Relaxed structures from a DFT study of Ti on Si's site at the Si core of the Lomer edge dislocation in SiC (F-43m)

They can include metastable forms and reference structures, such as a clean host or a free molecule. Learned potentials proposed many of the starting structures, and made any amorphous part.

The defect in the dipole's cell (C280Si279Ti, charge -2), relaxed in r2SCAN:
560
Lattice="15.3561 -15.482 -1.5404 15.3562 15.482 1.5401 0 0 12.3218" pbc="T T T"
Si 15.31 -13.822 0
C 13.914 -12.652 0.001
C 16.965 -12.727 0.001
Si 15.751 -9.397 0.001
Si 18.833 -9.444 0.002
Si 12.739 -9.319 0
Si 9.729 -9.207 0.001
C 20.437 -8.36 0
C 14.277 -8.265 0
C 17.316 -8.307 0.002
C 8.187 -8.194 0.001
C 11.27 -8.207 0
Si 6.647 -5.161 0.001
Si 9.728 -5.158 0
Si 12.737 -5.066 0
Si 15.737 -4.988 0.001
Si 18.825 -4.953 0.002
Si 21.965 -4.888 0.002
Si 25.115 -4.886 0.001
C 8.187 -4.176 0
C 5.173 -4.062 0.002
C 11.195 -4.053 -0.002
C 14.167 -3.905 0
C 17.22 -3.862 0.001
C 20.342 -3.795 0.002
C 26.743 -3.792 0
C 23.541 -3.696 0.001
Si 7.017 -1.045 -0.002
Si 9.333 -1.018 -0.006
Si 4.144 -0.698 0.011
Si 12.203 -0.668 -0.002
Si 1.111 -0.588 0.001
Si 15.256 -0.582 0
Si 18.357 -0.521 0.002
Si 28.724 -0.519 0
Si 21.548 -0.372 0.002
Si 25.531 -0.37 0.001
C 5.807 0.321 0.051
C 15.064 -14.907 1.541
Si 14.074 -11.564 1.541
Si 17.124 -11.632 1.541
C 18.759 -10.563 1.543
C 15.664 -10.49 1.542
C 12.677 -10.374 1.541
Si 8.188 -7.182 1.541
Si 11.274 -7.185 1.54
Si 14.29 -7.193 1.541
Si 17.329 -7.192 1.542
Si 20.438 -7.205 1.541
Si 23.543 -7.208 1.541
C 6.64 -6.176 1.541
C 9.735 -6.174 1.54
C 12.778 -6.116 1.54
C 15.79 -6.083 1.541
C 18.87 -6.08 1.542
C 21.989 -6.041 1.542
Si 8.19 -3.171 1.539
Si 5.243 -3.02 1.542
Si 11.126 -3.006 1.537
Si 14.046 -2.817 1.541
Si 17.1 -2.757 1.542
Si 20.256 -2.667 1.543
Si 26.824 -2.668 1.54
Si 23.537 -2.538 1.542
C 6.768 -2.054 1.544
C 9.6 -2.038 1.534
C 3.91 -1.776 1.548
C 12.449 -1.755 1.539
C 15.471 -1.671 1.54
C 18.566 -1.615 1.542
C 28.521 -1.613 1.541
C 21.774 -1.483 1.542
C 25.31 -1.481 1.541
Si 6.209 1.429 1.548
Si 10.151 1.438 1.537
Si 3.038 1.591 1.54
Si 13.332 1.6 1.537
Si 16.417 1.661 1.54
Si 19.434 1.756 1.541
Si 27.647 1.757 1.541
Si 22.251 2.082 1.542
Si 24.83 2.083 1.541
C 8.204 2.412 1.533
C 4.768 2.652 1.546
C 11.604 2.66 1.536
C 14.767 2.76 1.538
C 17.816 2.831 1.539
C 20.7 3.047 1.542
C 26.384 3.048 1.54
C 23.542 3.321 1.541
Si 6.629 5.936 1.538
Si 9.764 5.953 1.544
Si 12.904 6.042 1.54
Si 15.981 6.085 1.539
Si 18.991 6.161 1.541
Si 22.001 6.274 1.541
C 8.191 7.108 1.54
C 11.305 7.137 1.543
C 14.418 7.181 1.54
C 17.454 7.218 1.541
C 20.46 7.275 1.541
Si 18.99 10.407 1.542
Si 12.903 10.531 1.54
Si 15.991 10.489 1.541
C 14.51 11.621 1.541
C 17.558 11.57 1.542
Si 15.313 -13.821 3.081
C 13.916 -12.652 3.081
C 16.968 -12.727 3.082
Si 15.75 -9.396 3.082
Si 18.83 -9.443 3.082
Si 12.739 -9.319 3.081
Si 9.729 -9.207 3.081
C 20.434 -8.358 3.082
C 14.277 -8.264 3.081
C 17.315 -8.306 3.082
C 8.187 -8.194 3.081
C 11.27 -8.207 3.081
Si 6.65 -5.16 3.081
Si 9.729 -5.158 3.08
Si 12.738 -5.066 3.08
Si 15.737 -4.988 3.082
Si 18.826 -4.953 3.083
Si 21.965 -4.888 3.082
Si 25.115 -4.886 3.081
C 8.188 -4.175 3.08
C 5.176 -4.061 3.083
C 11.197 -4.053 3.078
C 14.168 -3.905 3.081
C 17.22 -3.862 3.082
C 20.342 -3.795 3.082
C 26.743 -3.791 3.08
C 23.541 -3.696 3.082
Si 7.038 -1.038 3.082
Si 9.339 -1.031 3.079
Si 4.169 -0.684 3.081
Si 12.205 -0.673 3.08
Si 1.119 -0.587 3.081
Si 15.256 -0.583 3.081
Si 18.357 -0.521 3.082
Si 28.727 -0.519 3.081
Si 21.549 -0.372 3.082
Si 25.531 -0.37 3.081
C 5.893 0.373 3.09
C 10.484 0.379 3.078
C 2.794 0.511 3.083
C 13.582 0.517 3.078
C 16.668 0.577 3.08
C 19.761 0.673 3.081
C 27.325 0.674 3.081
C 22.723 1.066 3.082
C 24.361 1.068 3.081
Si 8.191 3.58 3.078
Si 4.907 3.763 3.084
Si 11.47 3.765 3.078
Si 14.607 3.851 3.078
Si 17.654 3.915 3.08
Si 20.606 4.097 3.082
Si 26.478 4.099 3.081
Si 23.542 4.285 3.081
C 6.596 4.778 3.08
C 9.781 4.784 3.079
C 12.972 4.924 3.078
C 16.066 4.995 3.079
C 19.053 5.108 3.081
C 22.012 5.269 3.082
C 25.073 5.269 3.081
Si 11.295 8.283 3.081
Si 14.402 8.29 3.08
Si 17.44 8.285 3.081
Si 20.457 8.295 3.082
C 9.741 9.445 3.081
C 12.862 9.409 3.081
C 15.94 9.399 3.081
C 18.951 9.362 3.082
Si 14.627 12.722 3.081
Si 17.677 12.651 3.085
C 16.257 13.807 3.082
C 15.064 -14.907 4.621
Si 14.074 -11.564 4.622
Si 17.124 -11.632 4.622
C 18.759 -10.563 4.622
C 15.664 -10.49 4.622
C 12.677 -10.374 4.621
Si 8.188 -7.182 4.621
Si 11.274 -7.184 4.621
Si 14.29 -7.193 4.621
Si 17.329 -7.192 4.623
Si 20.438 -7.205 4.623
Si 23.543 -7.208 4.621
C 6.641 -6.176 4.621
C 9.735 -6.174 4.621
C 12.778 -6.115 4.621
C 15.79 -6.083 4.622
C 18.87 -6.08 4.623
C 21.989 -6.041 4.622
Si 8.19 -3.171 4.621
Si 5.248 -3.018 4.621
Si 11.128 -3.01 4.62
Si 14.047 -2.818 4.621
Si 17.101 -2.757 4.622
Si 20.256 -2.667 4.623
Si 26.825 -2.667 4.62
Si 23.537 -2.538 4.622
C 6.77 -2.05 4.621
C 9.604 -2.044 4.62
C 3.925 -1.764 4.622
C 12.451 -1.756 4.62
C 15.472 -1.671 4.621
C 18.566 -1.615 4.622
C 28.523 -1.612 4.621
C 21.775 -1.483 4.622
C 25.311 -1.481 4.621
Si 6.238 1.439 4.622
Si 10.148 1.437 4.619
Si 3.047 1.596 4.622
Si 13.33 1.599 4.619
Si 16.416 1.662 4.62
Si 19.434 1.756 4.621
Si 27.648 1.758 4.621
Si 22.251 2.082 4.622
Si 24.831 2.083 4.621
C 8.187 2.409 4.62
C 4.779 2.653 4.623
C 11.599 2.658 4.617
C 14.764 2.76 4.618
C 17.815 2.831 4.62
C 20.7 3.047 4.622
C 26.385 3.048 4.621
C 23.542 3.321 4.622
Si 6.624 5.941 4.622
Si 9.753 5.944 4.62
Si 12.9 6.039 4.618
Si 15.979 6.084 4.619
Si 18.99 6.161 4.621
Si 22.001 6.274 4.622
C 8.188 7.107 4.621
C 11.299 7.13 4.619
C 14.415 7.179 4.619
C 17.453 7.217 4.621
C 20.46 7.274 4.622
Si 18.992 10.408 4.622
Si 12.904 10.532 4.62
Si 15.992 10.489 4.622
C 14.511 11.621 4.621
C 17.559 11.569 4.624
Si 15.31 -13.822 6.162
C 13.914 -12.652 6.162
C 16.965 -12.727 6.162
Si 15.751 -9.397 6.162
Si 18.833 -9.444 6.162
Si 12.739 -9.319 6.161
Si 9.729 -9.207 6.161
C 20.437 -8.36 6.164
C 14.277 -8.264 6.162
C 17.316 -8.307 6.163
C 8.188 -8.194 6.161
C 11.271 -8.207 6.161
Si 6.65 -5.16 6.161
Si 9.729 -5.158 6.161
Si 12.738 -5.066 6.162
Si 15.738 -4.988 6.163
Si 18.826 -4.953 6.163
Si 21.966 -4.888 6.163
Si 25.115 -4.886 6.161
C 8.189 -4.175 6.161
C 5.176 -4.061 6.16
C 11.197 -4.053 6.162
C 14.168 -3.905 6.162
C 17.22 -3.862 6.162
C 20.342 -3.795 6.163
C 26.743 -3.792 6.16
C 23.541 -3.696 6.162
Si 7.038 -1.038 6.16
Si 9.339 -1.031 6.16
Si 4.169 -0.684 6.162
Si 12.205 -0.673 6.161
Si 1.119 -0.587 6.162
Si 15.256 -0.583 6.161
Si 18.357 -0.521 6.162
Si 28.728 -0.519 6.161
Si 21.549 -0.372 6.163
Si 25.532 -0.37 6.162
C 5.892 0.373 6.155
C 10.484 0.379 6.159
C 2.794 0.511 6.162
C 13.582 0.517 6.158
C 16.668 0.577 6.16
C 19.761 0.673 6.161
C 27.325 0.674 6.162
C 22.723 1.066 6.163
C 24.361 1.068 6.162
Si 8.192 3.58 6.162
Si 4.907 3.763 6.161
Si 11.47 3.765 6.158
Si 14.607 3.851 6.159
Si 17.654 3.915 6.16
Si 20.606 4.097 6.162
Si 26.478 4.099 6.161
Si 23.542 4.285 6.162
C 6.597 4.778 6.163
C 9.781 4.785 6.159
C 12.972 4.924 6.158
C 16.066 4.994 6.159
C 19.053 5.108 6.161
C 22.012 5.269 6.162
C 25.073 5.269 6.161
Si 11.295 8.282 6.158
Si 14.401 8.289 6.159
Si 17.44 8.284 6.161
Si 20.458 8.295 6.162
C 9.741 9.444 6.16
C 12.862 9.409 6.159
C 15.94 9.398 6.16
C 18.952 9.362 6.161
Si 14.629 12.722 6.161
Si 17.684 12.656 6.161
C 16.262 13.809 6.161
C 15.057 -14.909 7.702
Si 14.074 -11.565 7.702
Si 17.123 -11.636 7.705
C 18.762 -10.564 7.702
C 15.665 -10.491 7.703
C 12.677 -10.374 7.701
Si 8.188 -7.182 7.702
Si 11.274 -7.185 7.702
Si 14.29 -7.193 7.702
Si 17.33 -7.192 7.703
Si 20.439 -7.206 7.703
Si 23.545 -7.208 7.701
C 6.641 -6.176 7.701
C 9.735 -6.174 7.701
C 12.778 -6.116 7.702
C 15.791 -6.083 7.703
C 18.871 -6.08 7.703
C 21.99 -6.041 7.703
Si 8.191 -3.172 7.702
Si 5.243 -3.02 7.7
Si 11.126 -3.007 7.703
Si 14.046 -2.817 7.702
Si 17.1 -2.757 7.703
Si 20.256 -2.667 7.704
Si 26.825 -2.668 7.701
Si 23.537 -2.538 7.702
C 6.769 -2.055 7.697
C 9.6 -2.039 7.705
C 3.912 -1.775 7.695
C 12.449 -1.755 7.702
C 15.471 -1.671 7.701
C 18.566 -1.615 7.703
C 28.521 -1.613 7.701
C 21.775 -1.483 7.703
C 25.311 -1.481 7.702
Si 6.213 1.43 7.695
Si 10.15 1.439 7.701
Si 3.039 1.591 7.704
Si 13.332 1.6 7.7
Si 16.417 1.661 7.701
Si 19.434 1.756 7.702
Si 27.647 1.757 7.702
Si 22.251 2.082 7.703
Si 24.831 2.083 7.702
C 8.205 2.412 7.706
C 4.77 2.652 7.7
C 11.603 2.66 7.698
C 14.767 2.76 7.698
C 17.816 2.831 7.7
C 20.7 3.047 7.703
C 26.385 3.048 7.701
C 23.542 3.321 7.702
Si 6.63 5.936 7.705
Si 9.763 5.954 7.696
Si 12.904 6.042 7.697
Si 15.981 6.084 7.699
Si 18.991 6.161 7.701
Si 22.001 6.274 7.702
C 8.191 7.108 7.701
C 11.305 7.137 7.695
C 14.418 7.18 7.698
C 17.454 7.218 7.701
C 20.461 7.275 7.702
Si 18.992 10.408 7.701
Si 12.904 10.531 7.7
Si 15.992 10.489 7.699
C 14.511 11.621 7.701
C 17.56 11.569 7.699
Si 15.306 -13.823 9.242
C 13.91 -12.653 9.242
C 16.955 -12.733 9.242
Si 15.751 -9.397 9.242
Si 18.834 -9.445 9.243
Si 12.739 -9.319 9.242
Si 9.729 -9.207 9.242
C 20.437 -8.36 9.243
C 14.278 -8.265 9.242
C 17.317 -8.308 9.243
C 8.187 -8.194 9.242
C 11.27 -8.207 9.242
Si 6.648 -5.161 9.242
Si 9.728 -5.158 9.242
Si 12.737 -5.066 9.242
Si 15.737 -4.988 9.243
Si 18.826 -4.953 9.243
Si 21.966 -4.888 9.243
Si 25.115 -4.886 9.241
C 8.187 -4.176 9.242
C 5.173 -4.062 9.241
C 11.195 -4.053 9.242
C 14.167 -3.905 9.242
C 17.22 -3.862 9.243
C 20.342 -3.795 9.243
C 26.743 -3.792 9.241
C 23.541 -3.696 9.242
Si 7.019 -1.046 9.244
Si 9.334 -1.019 9.245
Si 4.145 -0.698 9.234
Si 12.202 -0.668 9.242
Si 1.112 -0.588 9.242
Si 15.256 -0.582 9.242
Si 18.357 -0.521 9.243
Si 28.725 -0.519 9.242
Si 21.548 -0.372 9.243
Si 25.531 -0.37 9.242
C 5.813 0.322 9.193
C 10.485 0.388 9.244
C 2.778 0.505 9.242
C 13.585 0.518 9.239
C 16.67 0.576 9.241
C 19.762 0.673 9.241
C 27.323 0.674 9.242
C 22.723 1.066 9.243
C 24.361 1.067 9.242
Si 8.251 3.59 9.247
Si 4.91 3.753 9.243
Si 11.487 3.77 9.239
Si 14.614 3.852 9.239
Si 17.657 3.915 9.241
Si 20.607 4.097 9.243
Si 26.478 4.099 9.242
Si 23.542 4.285 9.242
C 6.611 4.767 9.249
C 9.807 4.808 9.23
C 12.983 4.929 9.237
C 16.071 4.996 9.239
C 19.054 5.108 9.242
C 22.013 5.269 9.242
C 25.073 5.269 9.242
Si 11.297 8.283 9.239
Si 14.403 8.29 9.239
Si 17.441 8.285 9.241
Si 20.457 8.295 9.242
C 9.742 9.445 9.241
C 12.863 9.409 9.24
C 15.941 9.399 9.24
C 18.952 9.363 9.241
Si 14.627 12.722 9.241
Si 17.678 12.651 9.238
C 16.257 13.807 9.241
C 15.056 -14.909 10.783
Si 14.074 -11.565 10.782
Si 17.123 -11.636 10.781
C 18.762 -10.563 10.785
C 15.665 -10.491 10.783
C 12.677 -10.374 10.782
Si 8.188 -7.182 10.782
Si 11.274 -7.185 10.782
Si 14.29 -7.193 10.782
Si 17.329 -7.192 10.783
Si 20.439 -7.206 10.783
Si 23.545 -7.208 10.782
C 6.64 -6.175 10.782
C 9.735 -6.175 10.782
C 12.778 -6.116 10.782
C 15.79 -6.083 10.783
C 18.871 -6.08 10.783
C 21.99 -6.041 10.783
Si 8.186 -3.173 10.782
Si 5.237 -3.023 10.782
Si 11.123 -3.006 10.781
Si 14.044 -2.817 10.782
Si 17.1 -2.757 10.783
Si 20.256 -2.667 10.784
Si 26.824 -2.668 10.781
Si 23.537 -2.538 10.783
C 6.76 -2.06 10.782
C 9.594 -2.038 10.781
C 3.911 -1.772 10.783
C 12.447 -1.754 10.781
C 15.471 -1.671 10.781
C 18.566 -1.614 10.783
C 28.52 -1.613 10.782
C 21.774 -1.483 10.783
C 25.31 -1.481 10.782
Ti 6.368 1.448 10.783
Si 10.171 1.481 10.78
Si 3.034 1.585 10.784
Si 13.342 1.606 10.78
Si 16.421 1.663 10.781
Si 19.436 1.756 10.782
Si 27.645 1.757 10.782
Si 22.252 2.082 10.783
Si 24.83 2.083 10.782
C 8.392 2.46 10.78
C 4.72 2.646 10.786
C 11.64 2.665 10.778
C 14.778 2.761 10.779
C 17.819 2.831 10.78
C 20.701 3.047 10.783
C 26.383 3.048 10.782
C 23.542 3.321 10.783
Si 6.631 5.937 10.782
Si 9.767 5.954 10.78
Si 12.907 6.042 10.779
Si 15.983 6.085 10.78
Si 18.992 6.161 10.782
Si 22.001 6.274 10.783
C 8.193 7.108 10.782
C 11.307 7.136 10.78
C 14.42 7.181 10.78
C 17.455 7.218 10.781
C 20.461 7.275 10.782
Si 18.99 10.407 10.781
Si 12.904 10.531 10.781
Si 15.991 10.489 10.781
C 14.51 11.621 10.781
C 17.559 11.57 10.781
C 10.485 0.388 12.315
C 2.776 0.504 12.325
C 13.585 0.518 12.319
C 16.669 0.577 12.321
C 19.762 0.673 12.322
C 27.322 0.674 12.323
C 22.722 1.067 12.323
C 24.36 1.067 12.323
Si 8.251 3.591 12.315
Si 4.909 3.753 12.325
Si 11.488 3.77 12.319
Si 14.614 3.852 12.319
Si 17.657 3.916 12.321
Si 20.607 4.097 12.323
Si 26.477 4.099 12.322
Si 23.542 4.285 12.323
C 6.611 4.767 12.316
C 9.808 4.807 12.33
C 12.983 4.929 12.321
C 16.071 4.996 12.32
C 19.054 5.108 12.322
C 22.013 5.269 12.323
C 25.073 5.269 12.322
Si 11.296 8.283 12.322
Si 14.403 8.29 12.321
Si 17.44 8.285 12.322
Si 20.457 8.295 12.323
C 9.742 9.445 12.322
C 12.863 9.409 12.322
C 15.94 9.399 12.322
C 18.951 9.363 12.322
Si 14.626 12.721 12.322
Si 17.677 12.653 12.322
C 16.255 13.806 12.322
